Simulation summary

Ta2MoHg (Fm-3m); GGA-PBEsol (remark: doubtful); electronic density of states at the Fermi level N(E<sub>F</sub>): 0.251 states/eV per atom; mean carrier speed at the Fermi energy: 2.391 10⁵ m/s
Cs<sub>2</sub>LiVS<sub>4</sub> (Fddd); PET-OMat-S (machine-learned potential); E<sub>f</sub>: -1.24 eV per atom